Formula  Symmetry  Case  Method  Result
orthorhombic AgNi$_2$GaF$_8$ (silver nickel gallium fluoride)  Cmmm  neutral Ni vacancy defect, simulation box of 24 atoms  PBEsol  largest on-site spin moment 1.757 Bohr magnetons
half-Heusler ZrRuSb  -  Pb at the Sb position, 25% Pb doping  HSE06  density of states N(E) averaged over approximately E$_F$ ± 0.4 eV 0.954 states/eV per atom